Calculated properties

| compound | space group | system | theory | remark | result |
|---|---|---|---|---|---|
| regular Si-Si bond with added F near the interface of SiO2 on relaxed Si0.5Ge0.5(001) | - | Si0.5Ge0.5 side of interface 2, d = 0.7 Å | HSE | one site in one model | net magnetic moment (spin only) in charge state +1 0.00 Bohr magnetons; length of the shortest bond formed by the F atom, with Si, charge state +1 1.777 Å; intrinsic atomic orbital charge, F atom, q = +1 -0.47 e |
| fluorinated monoclinic ZrO2(-111), with 18.0 F per nm² | - | reaction Zr* + F* + Hacac(g) → Zr(acac)* + HF(g) at a top Zr atom (originally bonded to 6 F; already out on the surface, 6.4 Å from its lattice site), in a rebuilt form of the surface, 1.33 nm² cell | RPBE//r2SCAN+rVV10 | not checked against measurements; includes a rearrangement of the surface; the surface has many rebuilt forms, and lower ones may exist; the surface is metastable, as it has a lower form | reaction energy ΔE for taking up the ligand 0.51 eV |
| Si(110) with a single hydrogen atom chemisorbed on each first-layer silicon atom | - | etch step (*Si)(*SiH)2Si• + CH2F2(g) → (*Si)(*SiH)2SiF + CH2F(g) (the dangling bond taking F from CH2F2), cell area 1.25 nm² | r2SCAN+rVV10 | not checked against measurements | E_ads = E(surface + reactant) − E(surface) − E(reactant) -0.16 eV; ΔE_rxn with reactants and products at infinite separation -0.66 eV; reaction energy from separated reactants to adsorbed products -0.77 eV; desorption energy of the gas-phase product 0.12 eV |
| amorphous In-Zn oxide (In:Zn = 1:2) | - | O atom (bonded to 2 In and 2 Zn; 3.38 Å from the defect) at an O vacancy with one H 2.5 Å away (charge -1; as H on metal; the missing O was bonded to 1 In and 3 Zn; the metals nearest to the vacant site are In at 1.6 Å, Zn at 1.8 Å, Zn at 1.8 Å, Zn at 2.1 Å and In at 3.4 Å) | r²SCAN | not checked against measurements; a learned potential made the glass; it may ionize in a larger cell; metals trap two of the electrons, and in HSE06 such forms are almost never as stable as charge +1; without the cell's charged background, about 0.2 eV higher per unit of positive charge; with the core hole its sign may differ | O 1s binding energy shift in the initial-state approximation, relative to the O mean in the pristine film 0.28 eV; ΔE_B(O 1s, initial state) with respect to the same site in the defect-free cell -0.10 eV |
| initially clean α-MoO3(010) surface after adsorption of 10.8 HCl molecules per nm² | - | 1.29 nm² supercell | r2SCAN+rVV10 | a rebuilt layer, which a real surface needn't reach; the slab may be too thin | average Bader charge on added Cl atoms coordinated to 1 Mo -0.44 e; mean Cl-Mo bond distance for added Cl coordinated to 1 Mo 2.280 Å |
| alpha-Al2O3 | R-3c | Cu–Mg defect pair (Cu_i–Mg_Al), charge +1, spin 1/2, about C1 symmetry, nucleus: O with 4 Al at 1.91 to 2.11 Å and 1 Cu at 1.96 Å, 1.96 Å from the atom with the most spin | HSE | - | ¹⁷O isotropic hyperfine coupling constant -30.6 MHz; anisotropic ¹⁷O hyperfine coupling constant b (A∥ = a + 2b) -13.1 MHz; electric quadrupole interaction constant eQV_zz/h of O-17 2.08 MHz; electric field gradient asymmetry parameter 0.62; Voronoi spin population of the atom 0.067 electrons; spin-up minus spin-down s occupation in the atom's PAW sphere 0.004 electrons |
| amorphous In-Ga-Zn oxide (In:Ga:Zn = 1:1:2) | - | O atom (bonded to 1 In and 2 Zn; 3.90 Å from the defect) at interstitial H (charge +1; as a hydroxyl; nearest metals Ga at 2.5 Å, Zn at 2.6 Å, Ga at 2.7 Å, In at 2.7 Å and In at 2.8 Å) | r²SCAN | such values missed their lab check; a learned potential made the glass; includes a lasting rearrangement of the glass | electric quadrupole coupling constant C_Q of the O-17 nucleus 5.27 MHz; quadrupolar asymmetry parameter η_Q 0.29 |
| orthorhombic hafnium oxide HfO2 | Pca2_1 | Sr-on-Hf substitution, total spin moment of 1 μB in the +1 charge state and 0 μB in the 0 charge state | HSE | the same atoms are lower as another defect | (+/0) defect level above the top of the valence band 0.72 eV; (+/0) defect level below the bottom of the conduction band 5.37 eV |
| cubic GaP | - | Cu-on-Ga substitution, total spin moment of 1 μB in the -1 charge state and 0 μB in the -2 charge state | r²SCAN | such barriers missed their lab check, and real ones can be far lower | Marcus barrier for valence-band hole capture by the -2 charge state 0.75 eV |
| aqueous Si-O bond rupture in the Si(NH2)2(OH)-OSiH3 cluster model of Si oxynitride with H3PO4 and H3O⁺ as co-reactants | - | with 3 extra waters treated explicitly, 1 mol L⁻¹ preassembled etchant, via an associative path other than the lowest path identified | PBE0-D3(BJ)/SMD//B3LYP-D4 | this method missed its lab check; rough, as a constrained structure stands in for a saddle | overall free-energy barrier ΔG‡ (25 °C, largest climb from the reactants or any earlier minimum) 53.2 kJ mol⁻¹ |
| single Fe adatom on uncoated NiAl(110) | - | - | rev-vdW-DF2 | the same calculation in r2SCAN+rVV10 missed its lab check on metal adatoms | E_ad, free-atom reference (negative for exothermic adsorption) -3.436 eV |
| amorphous In-Ga-Zn-O (In:Ga:Zn = 2:1:1) | - | O atom (bonded to 1 In, 1 Ga and 2 Zn; 3.56 Å from the defect) at an O vacancy holding one H (charge -1; as H on metal; the missing O was bonded to 1 In and 2 Ga; nearest metals Ga at 1.9 Å, Ga at 2.0 Å, In at 2.3 Å, In at 3.0 Å and Zn at 3.5 Å) | LAK on r2SCAN geometries | such values missed their lab check; a learned potential made the glass; it may ionize in a larger cell; metals trap two of the electrons, and in HSE06 such forms are almost never as stable as charge +1 | electric quadrupole coupling constant C_Q of the O-17 nucleus 2.55 MHz |
| a free-standing (110) film of 8 cation layers cut from cubic (fluorite, Fm-3m) CeO2 | - | with 2 HCl taken up on each face per 42 Å² cell | r2SCAN+rVV10 | not checked against measurements; sensitive to the arrangement of H | unsigned vacuum potential jump ΔV_vac between opposite faces 0.20 eV; ionization potential change ΔI compared with the bare slab (bulk valence band top to vacuum level, both faces averaged) 2.20 eV |
| Sb-doped Zn2SnO4 (P4122), 25% Sb_Sn, 3.1×10²¹ cm⁻³ | - | neutral dopants arranged periodically, fixed undoped r2SCAN cell, without spin-orbit interaction | TASK on r2SCAN geometries | the same calculation in HSE06 missed its lab check | optical bandgap increase with E_F raised rigidly in the undoped host bands to give the same electron count 1.800 eV; rigid-band electron optical effective mass of the undoped host at equal carrier density 0.619 m0; unscreened plasma frequency ħω_p (rigid-band model of the undoped host, same electron density) 2.62 eV |
| SnF4 (001) | - | reaction Sn* + 4 F* + 2 Hacnac(g) → Sn vacancy + SnF2(acnac)2(g) + 2 HF(g) (acnac = 4-iminopent-2-en-2-olate) at a top Sn atom (originally bonded to 6 F), 1.65 nm² supercell | ωB97M-V//r2SCAN+rVV10 | r2SCAN+rVV10 missed its lab check on which materials etch | overall energy of reaction per atom etched 3.18 eV |
| amorphous In-Ga-Zn oxide (In:Ga:Zn = 1:1:4) | - | O atom (bonded to 1 In, 1 Ga and 1 Zn; to 1 In, 1 Ga and 2 Zn without the defect; 1.84 Å from the defect) at interstitial H (charge +1; as a hydroxyl; nearest metals Zn at 2.4 Å, Ga at 2.4 Å, Zn at 2.6 Å, In at 2.7 Å and Ga at 3.3 Å) | r²SCAN | not checked against measurements; a learned potential made the glass; includes a lasting rearrangement of the glass; without the cell's charged background, about 0.2 eV higher per unit of positive charge; with the core hole its sign may differ | O 1s binding energy shift in the initial-state approximation, relative to the O mean in the pristine film 0.10 eV; ΔE_B(O 1s, initial state) with respect to the same site in the defect-free cell -0.37 eV |